First-principles data

1. monoclinic lithium niobium tin fluoride (Li4NbSnF12) (C2/m): DFT-PBEsol ΔE_mix vs. P-31m Li2SnF6 and P-31m Li2NbF6 1.065 meV/atom